Simulation summary

We ran rev-vdW-DF2 on CpH adsorbed on Ni(111) and found that its shortest bond from adsorbate C to surface Ni is 1.99 Å and its longest C-C bond length within the adsorbate is 1.53 Å.